According to PBE, Al6P4AsSb [No. 8] has a directionally averaged hole effective mass (harmonic mean) of 0.282 m0.
According to PBE, Cd5Be3Te8 [No. 8] has a directionally averaged hole effective mass (harmonic mean) of 0.252 m0.
At the r²SCAN level, LuYAl2O6 [No. 123] (at the lattice parameters of LaYAl2O6) shows a directionally averaged hole effective mass (harmonic mean) of 0.781 m0.
At the TASK level, BaCaTi2O6 [Amm2] (+2% biaxial strain in the (001) plane, other dimensions held) shows a directionally averaged hole effective mass (harmonic mean) of 1.356 m0.
According to LDA, MoSeTe [No. 187] has a directionally averaged hole effective mass (harmonic mean) of 0.770 m0.
According to PBE, Y2Sc2InN5 [No. 160] has a directionally averaged hole effective mass (harmonic mean) of 0.421 m0.
At the WC level, ZrGe2N4 [No. 160] (remark: doubtful) shows a directionally averaged hole effective mass (harmonic mean) of 1.223 m0.
At the PBEsol+D3 level, Ga8TeSe7 [P3m1] (-2.4% biaxial strain in the (0001) plane, other dimensions held) shows a directionally averaged hole effective mass (harmonic mean) of 0.257 m0.
At the PBE+D3(BJ) level, Sn4S5Se3 [Cm] (+1.5% uniaxial strain along [010]) shows a directionally averaged hole effective mass (harmonic mean) of 0.750 m0, a strain energy of 1.605 meV/atom and a σ (uniaxial, tension positive) of 1.456 GPa.
According to mBJ, BaPbZr2O6 [No. 8] (-0.75% (100) biaxial strain) (remark: doubtful) has a directionally averaged hole effective mass (harmonic mean) of 1.758 m0.
According to WC, InS [No. 12] has a directionally averaged hole effective mass (harmonic mean) of 0.302 m0.
According to r²SCAN, ZrTiCl8 [P2] (+1.5% biaxial strain in the (001) plane, other dimensions held) (remark: doubtful) has a directionally averaged hole effective mass (harmonic mean) of 2.023 m0.
According to PBEsol, SnGeHfSiO8 [Imm2] has a directionally averaged hole effective mass (harmonic mean) of 1.558 m0, a Voigt–Reuss–Hill shear modulus of 115.9 GPa, a VRH Young's modulus of 297.8 GPa, a νH of 0.285 and a longitudinal acoustic velocity (polycrystalline average) of 7.446 km/s.
According to PBEsol, α-Si3N4 (remark: doubtful) has a directionally averaged hole effective mass (harmonic mean) of 1.371 m0.
At the r2SCAN+D3(BJ) level, CuLi2F3 [Immm] (at 4.5 GPa) shows a directionally averaged hole effective mass (harmonic mean) of 2.567 m0.
At the TASK level, rutile TiO2 [P42/mnm] (at 6 GPa) shows a directionally averaged hole effective mass (harmonic mean) of 2.412 m0. In the lab, TiO2 (anatase, I41/amd) at ambient pressure shows a hole mass of 0.8 m_e (298 K).
According to PBEsol, Y2ScInN4 [No. 160] (under biaxial strain of -4.5% in the (0001) plane, other dimensions fixed) has a directionally averaged hole effective mass (harmonic mean) of 0.405 m0, a strain energy of 83.85 meV/atom and an average in-plane normal stress (+ tensile, − compressive) of -24.94 GPa.
According to PBEsol, a sheet of Hf2ZrTi2S10 (-0.5% uniaxial strain in its plane, at right angles to a shortest lattice vector) has a directionally averaged hole effective mass (harmonic mean) of 0.191 m0, a strain energy of 0.301 meV/atom and a uniaxial stress (tension positive) of -0.399 N/m.
According to GLLB-SC, KMgSb [P4/nmm] (remark: doubtful) has a directionally averaged hole effective mass (harmonic mean) of 0.596 m0.
According to GLLB-SC, SnSiO4 [No. 14] (-2.4% (001) biaxial strain) has a directionally averaged hole effective mass (harmonic mean) of 1.725 m0.
According to PBE, strontiofluorite (SrF2) (under biaxial strain of +1.5% in the (001) plane, other dimensions fixed) has a directionally averaged hole effective mass (harmonic mean) of 2.310 m0, a strain energy of 3.439 meV/atom and an average in-plane normal stress (+ tensile, − compressive) of 2.182 GPa.
At the PBEsol level, novgorodovaite (CaCH2O3Cl) (under biaxial strain of +2% in the (001) plane, other dimensions fixed) (remark: doubtful) shows a directionally averaged hole effective mass (harmonic mean) of 3.089 m0.
According to PBEsol, a nanosheet of SnSe (remark: doubtful) has a directionally averaged hole effective mass (harmonic mean) of 0.078 m0.
According to r²SCAN, Ge2N2O [No. 36] (uniaxial ε_[001] = -1.5%, ε⊥ = 0) has a directionally averaged hole effective mass (harmonic mean) of 1.598 m0, a strain energy of 2.644 meV/atom and a σ (uniaxial, tension positive) of -3.670 GPa.